Calculated properties

crystal; symmetry; case; functional; remark; result
monoclinic hafnia; P2_1/c; nearest-neighbor N_{i}–Si_{Hf} pair, charge +2, C1 symmetry, local vibrational mode: the 3rd highest of 4, mainly a stretch of O-Si; PBEsol at r²SCAN's lattice; its lab check passed, but had no case like this; harmonic vibrational wavenumber 935 1/cm
α-quartz SiO2; P3221; C on Si's site next to C on Si's site, charge +1, C1 symmetry, local vibrational mode: the 2nd highest of 5; DFT (r2SCAN); its lab check passed, but had no case like this; "harmonic vibrational wavenumber 1555 1/cm; harmonic frequency with both ¹²C atoms of the defect replaced by ¹³C 1515 1/cm; harmonic LVM frequency with one ¹⁶O located 1.27 Å from the defect C replaced by ¹⁸O 1539 1/cm"
otherwise H-covered Si(001)-2×1; -; band of the antisymmetric B-H stretch of BH2 bonded to Ge and Si (one mode per cell) at the reacting site after the step B2H6(g) → BH3* + BH3(g) (at the two atoms of one dimer (bare Si and bare Ge)), 2.4 nm² cell; DFT (PBEsol); the product may have lower forms; ω_harm 2563 1/cm
4H-silicon carbide; -; nearest-neighbor Mg_{Si}–Mg_{Si} pair, 4H polytype, charge -1, C1 but nearly Cs symmetry, local vibrational mode: the highest of 3, mostly of atoms other than the defect's Mg, in a phonon gap; RPBE at r²SCAN's lattice; "its lab check passed, but had no case like this; the ground state's spin is unsure"; harmonic vibrational wavenumber 678 1/cm
β-Si3N4(0001) surface terminated with 6.0 NH2 and 6.0 NH per nm²; -; "band of the bend of NH bonded to two Si (the lower in wavenumber of 2 such; one mode per cell) at the reacting site before the step N-H* + Hf(NEtMe)4 → N-Hf(NEtMe)3* + HNEtMe, 1.5 nm² per periodic cell"; DFT (PBEsol); such values missed their lab check in r2SCAN+rVV10; ω_harm 821 1/cm